{"compound": "aqueous [Zr(HPO4)(OH)2(H2O)3]", "system": "pentagonal bipyramidal, singlet, ligand bound by 2 phosphoryl O, protonated at phosphoryl O; ligand, in any protonation state: phosphate", "method": "ωB97M-V/SMD//B3LYP-D4 with no outer waters", "lowest Wiberg bond order from Zr to the ligand's phosphoryl O": 0.48, "highest Wiberg bond order from Zr to the ligand's phosphoryl O": 0.49, "smallest Zr–O(hydroxide) Wiberg bond index (WBI)": 0.82, "largest Zr–hydroxide Wiberg bond order": 0.90, "smallest Wiberg bond order among the Zr–OH2 bonds": 0.29, "largest Zr–water Wiberg bond order": 0.32}